Compound & Symmetry & System & Theory & Remark & Highest Γ-point phonon frequency [cm-1] \\
\hline
V2MoS2Se4 & P3m1 & - & rVV10 & without LO-TO splitting & 424 \\
Hf2TaVGe2 & Immm & - & MACE-MPA-0 (machine-learned potential) & without LO-TO splitting & 285 \\
In3Ga3S2Te4 & Cm & - & MACE-MPA-0+D3(BJ) (machine-learned potential) & without LO-TO splitting & 282 \\
CoZn8 & P-62m & - & PET-OMat-S (machine-learned potential) & without LO-TO splitting & 232 \\
half-Heusler MgCuSb & F-43m & +3% (001) biaxial strain, out-of-plane dimension fixed & PET-OMat-S (machine-learned potential) & without LO-TO splitting & 192 \\
NaBaHgBi & F-43m & - & PET-OMAD-S (machine-learned potential) & without LO-TO splitting & 123 \\
K3In2Br5 & I4/mmm & - & PET-OMat-S (machine-learned potential) & without LO-TO splitting & 127 \\
CsKNa2Mg4P4 & I4mm & - & PET-OMAD-S (machine-learned potential) & without LO-TO splitting & 364 \\
TaMnAu6 & C2/m & - & DFT (PBEsol) & without LO-TO splitting & 173 \\
ScSbSeTe2 & R3m & - & rVV10 & without LO-TO splitting & 241 \\
In6PBi2Sb3 & Cm & - & PET-OMat-S (machine-learned potential) & without LO-TO splitting & 270 \\
Sc2InS & P63/mmc & - & DFT (PBEsol) & without LO-TO splitting & 366 \\